DFT results

Pb2Hg2Rb3Cs [Pm, #6]
functional: r2SCAN
mean electron mass: 0.60 electron masses

ZnNa2B2O5 [C2/c, #15]
functional: r2SCAN
mean electron mass: 0.53 electron masses

W2Ba3O9 [R-3c, #167]
functional: r2SCAN
mean electron mass: 3.80 electron masses

HfOS [P4/nmm, #129]
functional: r2SCAN
mean electron mass: 0.40 electron masses

CdY6Si2S14 [P3, #143]
functional: r2SCAN
mean electron mass: 0.92 electron masses

NaAgN2O6 [C2/c, #15]
functional: r2SCAN
mean electron mass: 1.80 electron masses

Y3LuO6 [C2, #5]
functional: r2SCAN
mean electron mass: 0.54 electron masses

WTeSe [P-3m1, #164]
functional: r2SCAN+rVV10
mean electron mass: 0.47 electron masses

MgMn3(P2O7)2 [P21/c]
functional: r2SCAN+U
mean electron mass: 0.55 electron masses

NpPdCd2O6 [C2/m, #12]
functional: r2SCAN
mean electron mass: 1.60 electron masses

C30H41KO6Si [R3m, #160]
functional: r2SCAN+rVV10
mean electron mass: 40.00 electron masses

ZrGaBr5 [C2/c, #15]
functional: r2SCAN+rVV10
mean electron mass: 1.30 electron masses

CoFr2SiO4 [Cmc21, #36]
functional: r2SCAN+U
mean electron mass: 0.39 electron masses

CdCeNa2Se4 [P2/m, #10]
functional: r2SCAN+rVV10
mean electron mass: 35.00 electron masses

Sn2Bi2S5 [P-3m1, #164]
functional: r2SCAN+rVV10
mean electron mass: 0.28 electron masses

C10H4N2S6 [P-1, #2]
functional: r2SCAN+rVV10
mean electron mass: 9.70 electron masses

KPrSiSe4 [P21]
functional: r2SCAN+rVV10
mean electron mass: 1.20 electron masses

PdLuNaO3 [C2/m, #12]
functional: r2SCAN
mean electron mass: 0.56 electron masses

FeSn(PO4)2 [P21/m]
functional: r2SCAN+U
mean electron mass: 0.62 electron masses

CuNa2Rb3P2 [P63/mmc, #194]
functional: r2SCAN+rVV10
mean electron mass: 0.28 electron masses

Ca3P14 [P21/c, #14]
functional: r2SCAN
mean electron mass: 0.83 electron masses

Bi2BeK4 [R-3m, #166]
functional: r2SCAN+rVV10
mean electron mass: 0.24 electron masses

Bi2KRbCs4 [P-6m2, #187]
functional: r2SCAN+rVV10
mean electron mass: 0.17 electron masses

C6H9CdCl2N3S [P-1, #2]
functional: r2SCAN+rVV10
mean electron mass: 7.80 electron masses

GaCd2CuSe4 [I-42m, #121]
functional: r2SCAN+rVV10
mean electron mass: 0.09 electron masses

Mn2TeO6 [P42/mnm, #136]
functional: r2SCAN+U
mean electron mass: 8.90 electron masses

NpSr2O4 [Pbam, #55]
functional: r2SCAN
mean electron mass: 5.80 electron masses

Cu2Ca4BaN4 [P4/ncc, #130]
functional: r2SCAN
mean electron mass: 0.82 electron masses

3R-NbS2
functional: r2SCAN+rVV10
mean electron mass: 2.40 electron masses

InCoRbCl6 [C2, #5]
functional: r2SCAN+U+rVV10
mean electron mass: 7.80 electron masses

Cd4SF6 [P42/nmc, #137]
functional: r2SCAN
mean electron mass: 0.34 electron masses

PdCeRa2O6 [Fm-3m, #225]
functional: r2SCAN
mean electron mass: 7.40 electron masses